DFT (r2SCAN) gives V migration by the interstitial mechanism in monoclinic HfO2 in P21/c (path: the lowest for long-range travel along one line, charge +2) (remark: a rival form or path lies close; the supercell may bias an open shell's anisotropy; not checked against measurements) a migration barrier at a hydrostatic volume change of -1.5% of 2.831 eV, a migration barrier at a hydrostatic volume change of +1.5% of 2.465 eV, a migration barrier at -2% biaxial strain in the (001) plane of 2.877 eV, a migration barrier at -1% strain under uniaxial stress along [100] of 2.763 eV and a migration barrier at +1% strain under uniaxial stress along [100] of 2.530 eV.

DFT-PBEsol predicts that N migration by the interstitial mechanism in Ta in Im-3m (path: the lowest for long-range travel) (remark: this method missed its lab check) has a migration barrier at a hydrostatic volume change of -1.5% of 1.594 eV, a migration barrier at a hydrostatic volume change of +1.5% of 1.502 eV, a migration barrier at -2% biaxial strain in the (110) plane in the most favourable orientation of 1.604 eV, a migration barrier at +2% biaxial strain in the (110) plane in the most favourable orientation of 1.552 eV, a migration barrier at -1% strain under uniaxial stress along [100] in the most favourable orientation of 1.553 eV and a migration barrier at +1% strain under uniaxial stress along [100] in the most favourable orientation of 1.603 eV.

DFT (r2SCAN) predicts that Sn diffusing interstitially in 4H-SiC (path: the lowest for long-range travel within one plane, charge +2) (remark: a rival form or path lies close; not checked against measurements) has a migration barrier at a hydrostatic volume change of -1.5% of 3.690 eV, a migration barrier at a hydrostatic volume change of +1.5% of 3.592 eV, a migration barrier at -2% biaxial strain in the (001) plane of 3.974 eV, a migration barrier at +2% biaxial strain in the (001) plane of 3.229 eV, a migration barrier at -1% strain under uniaxial stress along [100] in the most favourable orientation of 3.619 eV and a migration barrier at +1% strain under uniaxial stress along [100] in the most favourable orientation of 3.502 eV.

DFT (r2SCAN) predicts that Ca diffusing interstitially in Si-I (path: the lowest for long-range travel, charge +2) (remark: this method missed its lab check) has a migration barrier at a hydrostatic volume change of -1.5% of 1.646 eV, a migration barrier at a hydrostatic volume change of +1.5% of 1.581 eV, a migration barrier at -2% biaxial strain in the (001) plane in the most favourable orientation of 1.655 eV, a migration barrier at +2% biaxial strain in the (001) plane in the most favourable orientation of 1.548 eV, a migration barrier at -1% strain under uniaxial stress along [110] in the most favourable orientation of 1.563 eV and a migration barrier at +1% strain under uniaxial stress along [110] in the most favourable orientation of 1.539 eV.

DFT (r2SCAN) gives Cl diffusing interstitially in bixbyite In₂O₃ (path: the lowest for long-range travel, charge -1) (remark: not checked against measurements) a migration barrier at a hydrostatic volume change of -1.5% of 1.903 eV, a migration barrier at a hydrostatic volume change of +1.5% of 1.987 eV, a migration barrier at -2% biaxial strain in the (001) plane in the most favourable orientation of 1.691 eV, a migration barrier at +2% biaxial strain in the (001) plane in the most favourable orientation of 1.896 eV, a migration barrier at -1% strain under uniaxial stress along [110] in the most favourable orientation of 1.963 eV and a migration barrier at +1% strain under uniaxial stress along [110] in the most favourable orientation of 1.980 eV.

DFT-PBEsol gives vacancy-assisted diffusion of substitutional B on Si sites in MnP-type NiSi (path: the lowest for long-range travel along one line) (remark: a rival form or path lies close; not checked against measurements) a migration barrier at a hydrostatic volume change of -1.5% of 1.042 eV, a migration barrier at a hydrostatic volume change of +1.5% of 0.913 eV, a migration barrier at -2% biaxial strain in the (001) plane of 0.959 eV, a migration barrier at +2% biaxial strain in the (001) plane of 0.973 eV, a migration barrier at -1% strain under uniaxial stress along [100] of 1.023 eV and a migration barrier at +1% strain under uniaxial stress along [100] of 0.927 eV.

DFT-PBEsol predicts that He diffusing interstitially in B1 TiC (path: the lowest for long-range travel) (remark: not checked against measurements) has a migration barrier at a hydrostatic volume change of -1.5% of 0.410 eV, a migration barrier at a hydrostatic volume change of +1.5% of 0.357 eV, a migration barrier at -2% biaxial strain in the (001) plane in the most favourable orientation of 0.315 eV, a migration barrier at -1% strain under uniaxial stress along [100] in the most favourable orientation of 0.298 eV and a migration barrier at +1% strain under uniaxial stress along [100] in the most favourable orientation of 0.322 eV.

DFT (r2SCAN) predicts that Br diffusing interstitially in α-Al₂O₃ (path: the lowest for long-range travel, charge +1) (remark: a rival form or path lies close; not checked against measurements) has a migration barrier at a hydrostatic volume change of -1.5% of 1.508 eV, a migration barrier at a hydrostatic volume change of +1.5% of 1.558 eV, a migration barrier at -2% biaxial strain in the (001) plane of 1.028 eV, a migration barrier at -1% strain under uniaxial stress along [100] in the most favourable orientation of 1.376 eV and a migration barrier at +1% strain under uniaxial stress along [100] in the most favourable orientation of 1.597 eV.